Computed values

According to DFT-r2SCAN, K10NaLa9H2O18 (C2/m) has a modulus of rigidity (G) of 33 GPa and a Young's modulus of 84 GPa.

According to r²SCAN+rVV10, Zr₅AsSe₄ (I4/mmm, no. 139) has a theoretical density of 6.82 g/cm^3, an energy relative to competing phases of 227 meV/atom, an E_coh of 5.69 eV/atom and a N(EF) of 0.59 per eV per atom.

At the DFT-r2SCAN level, the SrLaAlSiO₆ (211) surface (F4̄3m, no. 216) shows an E_surf of 1.29 J/m^2.

According to r²SCAN+rVV10, Tl₃BaV₅O₁₅ (P1̄, no. 2) has a modulus of rigidity (G) of 13 GPa and a Young's modulus of 36 GPa.

At the DFT-r2SCAN level, Mg₆Pd₅HfBr₃₆ (C2, no. 5) shows a theoretical density of 4.32 g/cm^3, an energy relative to competing phases of 2 meV/atom and an E_coh of 2.75 eV/atom.

At the DFT-r2SCAN level, the Cu₃In₅Sb₂S₆ (110) surface (I4̄3m, no. 217) (remark: perhaps lowered by a distortion) shows an E_surf of 0.48 J/m^2.

According to RPBE, the Eu₄As₂O (103) surface (I4/mmm, no. 139) has an adsorption energy of atomic nitrogen at the GGA-RPBE level of 0.43 eV.

At the DFT-r2SCAN level, KUO3 (Pm-3m) shows a modulus of rigidity (G) of 72 GPa and a Young's modulus of 185 GPa.

At the DFT-r2SCAN level, LiCd2AlSiP4 (C2) shows an E_f of -0.43 eV/atom.

According to DFT-r2SCAN, the MgTi₆Ru₇ (31̄2̄1) surface (R3̄, no. 148) has a WF of 3.85 eV.

According to r²SCAN+rVV10, AlTi₂Se₄ (C2/m, no. 12) (remark: the magnetic order is undecided) has a highest magnetic moment on any atom of 0.75 μ_B, a magnetic polarization J of 0.00 T, an absolute value of the spin polarization at EF of 0.00 % and an E(lowest non-FM order) − E(FM) of -1 meV per magnetic atom.

According to DFT-r2SCAN, the CuGaSi₂O₆ (111̄) surface (C2/c, no. 15) has an E_surf of 0.66 J/m^2.

According to band alignment in G0W0 (on r²SCAN's bands), the (0001) surface of Ba2SrBeO4 (P-3c1) has an E_vac − E_VBM (G0W0, lowest-energy surface) of 4.85 eV and a G0W0 electron affinity of -0.17 eV.

According to an optimally tuned hybrid with spin-orbit coupling, ordered Ba₁.₅Sr₁.₅BeO₄ (P1, no. 1) has a calculated bandgap energy of 5.21 eV.

At the r²SCAN+rVV10 level, Zn₂InAsTe₂ (Pmn2₁, no. 31) shows a hydrogenic donor ionization energy ED of 7.9 meV, a hydrogenic donor radius of 76.6 Å and a static dielectric constant for point-charge screening of 11.8.

According to DFT-r2SCAN, the LaAlGe₃O₉ (0001) surface (R3̄, no. 148) has a valence band maximum below the vacuum level of 8.55 eV.

At the DD-RSH-CAM with spin-orbit coupling level, ScSbS3 (P21/m) shows a calculated bandgap energy of 1.50 eV.

According to r²SCAN+rVV10, K₂Sr₄Ti₅O₁₄Cl₂ (Fmm2, no. 42) has an incompressibility of 83 GPa.

According to DFT-r2SCAN, the RhAs (011) surface (Pnma, no. 62) (remark: on (011), next to Rh) has a H₂ dissociated-state energy with the fragments next to each other (r2SCAN meta-GGA) of 0.36 eV.

According to DFT-HSE06, Cu₃Nb₇O₁₉ (P6₃/m, no. 176) has a calculated minimum direct band gap of 1.87 eV and a calculated band-gap energy (incl. SOC) of 1.69 eV.

According to the study of a defect (r²SCAN+rVV10, against HSE06's band edges), interstitial H in HgMoTe2 (P63/mmc) has an E_f(defect) at EF = (EV + EC)/2 for the most favorable chemical potentials of 1.05 eV.

At the r²SCAN+rVV10 level, RbHgI₃ (P4/mmm, no. 123) shows a total magnetic moment per atom of 0.00 μB/atom.

According to DFT-r2SCAN, LaAuO2 (R-3m) has an average volume per atom of 19.4 Å3/atom.

According to DFT-HSE06, Ga2Se5 (C2/m) has a calculated bandgap energy of 1.76 eV.